First-principles data

With r²SCAN, we obtain for the (110) surface of YRu2Zn20 in Fd-3m (ending in 5 Zn over 2 Zn) a work function of 4.24 eV.
With r²SCAN, we obtain for a (1 0 1)-oriented surface of YPd2Si2 in I4/mmm (top layer Y, then Pd) a work function of 2.52 eV.
Calculations on a (11-20)-oriented surface of YMgZn in P-62m (top layer 2 Mg, then 3 Zn) with r²SCAN yield a work function of 3.64 eV.
With r²SCAN, we obtain for a (1 0 0)-oriented surface of PrMn4Al8 in I4/mmm (top layer Al, then Al and 4 Mn) a work function of 4.45 eV.
Calculations on a (1 1 0)-oriented surface of CeOs4B4 in P4_2/n (top layer a half layer of Ce, then B) with r²SCAN yield a work function of 3.17 eV.
With r²SCAN, we obtain for a (1 1 0)-oriented surface of Y4CS2 in Cmmm (top layer S, then 2 Y) a work function of 4.51 eV.
With r²SCAN, we obtain for a (0 0 1)-oriented surface of Pt3Ge in I4/mcm (top layer 2 Pt, then PtGe) a work function of 5.33 eV.
With r²SCAN, we obtain for a (1 1 1)-oriented surface of T-Mg3Mn2Al18 (top layer Mg, then 3 Al) a work function of 4.00 eV.
Calculations on a (0 0 1)-oriented surface of Tm3Al2 in P4_2/mnm (top layer 2 Tm, then Al) with r²SCAN yield a work function of 2.95 eV.
With r²SCAN, we obtain for a (1 0 0)-oriented surface of La4ZnIn3 in P4/mmm (top layer 2 In (out of ZnIn3), then 4 La) a work function of 3.55 eV.
Calculations on a (1 0 0)-oriented surface of silicon dicarbodiimide (Si(CN2)2) in Pn-3m (top layer a half layer of Si, then 2 N) with r²SCAN yield a work function of 7.18 eV.
Calculations on a (1 0 0)-oriented surface of Ba4Cu3Ge20 in Pm-3n (top layer a half layer of Ge, then Ba3Cu2Ge4) with r²SCAN yield a work function of 3.84 eV.
Calculations on the (100) surface of FePt2Zn in P4/mmm (ending in half a plane of Pt over FeZn) with r²SCAN yield a work function of 4.49 eV.
With r²SCAN, we obtain for a (1 0 2)-oriented surface of Cu2BeSnSe4 in I-4 (top layer Se, then Cu2BeSnSe) a work function of 5.44 eV.
With r²SCAN, we obtain for the (001) surface of NiP in Cmc21 (ending in half a plane of P over 2 Ni) a work function of 5.07 eV.
With r²SCAN, we obtain for a (1 1 0)-oriented surface of coldwellite (Pd3Ag2S) (top layer S (out of Ag2S), then 2 Pd) a work function of 5.16 eV.
Calculations on a (1 1 0)-oriented surface of W2Ga5 in P4/mbm (top layer WGa2, then 2 Ga) with r²SCAN yield a work function of 4.87 eV.
With r²SCAN, we obtain for the (001) surface of SrSn4 in Cmcm (ending in half a plane of Sn over Sn and SrSn) a work function of 3.92 eV.
With r²SCAN, we obtain for the (102) surface of Sc2RhCuGa4 in Amm2 (ending in half a plane of Sc over Sc and 2 Ga) a work function of 3.20 eV.
With r2SCAN+rVV10, we obtain for the (10-11) surface of LiBa3N in P63/mmc (ending in 2 Ba over N) a work function of 2.41 eV.
With r²SCAN, we obtain for a (1 0 0)-oriented surface of Mg2RhPt in Fm-3m (top layer a half layer of RhPt, then 2 Mg) a work function of 4.10 eV.
With r2SCAN+rVV10, we obtain for the (001) surface of Ti2Te3Se in Pm (ending in Te over Se) a work function of 5.07 eV.
Calculations on a (1 0 1)-oriented surface of zircon-type dysprosium chromate (top layer O, then CrO and O) with r²SCAN yield a work function of 5.55 eV.
With r²SCAN, we obtain for the (10-11) surface of Sc2Co3Ir in R-3m (ending in Sc over Co2Ir) a work function of 2.58 eV.
Calculations on the (10-11) surface of Ag4InP10 in R3m (ending in Ag2InP over 3 P) with r²SCAN yield a work function of 4.36 eV.
With r²SCAN, we obtain for a (0 1 0)-oriented surface of HfZr2C3 in C2/m (top layer HfZrC2, then Zr2C2) a work function of 3.49 eV.
Calculations on the (100) surface of Zr6Pd7Al16 in Fm-3m (ending in half a plane of Pd over Zr) with r²SCAN yield a work function of 4.41 eV.
Calculations on a (1 1 2)-oriented surface of Sr5Ge3 in I4/mcm (top layer 2 Sr, then Sr) with r²SCAN yield a work function of 2.33 eV.
With r²SCAN, we obtain for the (100) surface of Ru3Si in P4/mmm (ending in half a plane of Ru over RuSi) a work function of 4.13 eV.
With r²SCAN, we obtain for a (0001)-oriented surface of Zr3TiZn8 in R3m (top layer 3 Zn, then Zr, Zn and Ti) a work function of 4.62 eV.
Calculations on a (1 1 0)-oriented surface of NdMgSn in I4/mmm (top layer a half layer of Mg, then NdSn) with r²SCAN yield a work function of 3.68 eV.
With r²SCAN, we obtain for the (010) surface of Ba2Fe2N3 in Cmce (ending in Ba over Fe) a work function of 2.51 eV.